Simulation summary

CoRh3Fe2Ga2 (Fmmm)
functional: hybrid DFT (HSE06)
volume per atom: 13.3 Å3/atom

PbGe7 (P-4m2)
functional: HSE12
volume per atom: 24.7 Å3/atom

Fe2Ni3Cu (P4/mmm)
functional: EAM (force field)
volume per atom: 11.4 Å3/atom

Nb2CSb MAX phase (P63/mmc)
functional: mBEEF
volume per atom: 15.5 Å3/atom

In3PSb2 (P3m1)
functional: DFT (LDA)
volume per atom: 30.6 Å3/atom

ScRhSe (F-43m)
functional: DFT-PBEsol
volume per atom: 18.0 Å3/atom

InAgSSe (R-3m)
functional: DFT-PBEsol
volume per atom: 22.4 Å3/atom

NbMoRuPt (Ama2)
functional: DFT (r2SCAN)
volume per atom: 15.6 Å3/atom

SrZn2AlGe (I4mm)
functional: PBEsol+D3(BJ)
volume per atom: 19.1 Å3/atom

Cu2HgGeS2Te2 (C2)
functional: optPBE-vdW
volume per atom: 25.3 Å3/atom

Rb2CsKAg4S4 (C2/m)
functional: r2SCAN+SOC
volume per atom: 27.3 Å3/atom

KBaLaWO6 (F-43m)
functional: DFT (r2SCAN)
volume per atom: 15.9 Å3/atom